Crystal & Space group & System & Theory & Remark & Result \\
\hline
(11-20)-oriented ordered MgSe0.5Te0.5 surface & R-3m & film 12.1 angstroms in thickness & HSE06 & - & calculated smallest direct gap 1.638 eV \\
WMoSeTe3 & Pmm2 & neutral W vacancy (next to 2 Se and 4 Te), 24-atom host supercell, chemical potentials taken from the elemental phases & HSE06 & doubtful: it includes the strain energy of another functional's geometry & formation energy 3.88 eV \\
Cd4ZnS4Te & R3m & - & Stillinger-Weber (force field) & without LO-TO splitting & highest zone-center phonon 436 cm-1 \\
(0 1 0)-oriented AgCdInSe3 surface & Cm & film 6.4 angstroms in thickness & PBEsol+D3(BJ) & - & electron affinity 4.33 eV \\
ordered Fe3Ga0.2Al0.8 & P4/mmm & Os-for-Fe substitution (site 3 of 6), 6.67% Os doping & HISS & doubtful: the cell isn't fully relaxed & density of states within about 0.4 eV of the Fermi level 0.369 states/eV per atom; spin polarisation near the Fermi level -32.45 %; net spin moment of the cell 40.43 μB; largest spin moment on one atom 3.158 μB \\
V4SbSe8 & I-4m2 & neutral V-on-Se antisite (7-fold site), 26-atom cell & PBEsol+DMFT & doubtful: a label or description may not fit the structure that was computed & largest lasting moment of a d shell in the paramagnet 1.500 μB; largest instantaneous moment of a d shell 2.285 μB \\
LaPtGe3 & I4mm & Nd-for-La substitution, site fraction 1/5 & PBEsol & - & lattice constant a 4.483 Å; lattice constant c 9.851 Å; mean distance from the doped site to its 17 nearest neighbours 3.367 Å; change in volume per atom -0.332 % \\
Zr6AlGa2N3 & C2/m & - & PBEsol & - & calculated band gap 0.00 eV \\
ordered ZnSe0.4Te0.6 & Imm2 & - & MACE-MPA-0 (machine-learned potential) & - & volume 27.3 Å³/atom \\
romarchite (SnO) & - & Tl-for-Sn substitution, 25% Tl doping & rVV10 & - & density of states within about 0.4 eV of the Fermi level 0.207 states/eV per atom \\
Ca6ZrSe8 & Fm-3m & neutral Zr-on-Ca antisite, 30-atom host supercell, chemical potentials taken from the elemental phases & HSE06 & doubtful: it includes the strain energy of another functional's geometry & formation energy 2.58 eV \\
MnPd14Ag & P4/mmm & neutral Pd vacancy (site 2 of 5), 32-atom host supercell, chemical potentials taken from the elemental phases & r2SCAN & - & formation energy 1.15 eV \\
KYRuH6 & F-43m & neutral Y-on-Ru antisite, 72-atom cell, from the pure elements & vdW-DF2 & doubtful: it includes the strain energy of another functional's geometry & formation energy 2.44 eV \\
(0 0 1)-oriented Ni2Cu surface & I41/amd & film 10.5 angstroms in thickness & HSE06 & doubtful: it includes the strain energy of another functional's geometry & surface energy 0.58 J/m2 \\
CoMg3In & P4/mmm & - & rVV10 & - & volume 23.1 Å³/atom \\
Ti2BN & Cmcm & (001) surface, 6.0 Å film & HISS & - & calculated band gap 0.00 eV \\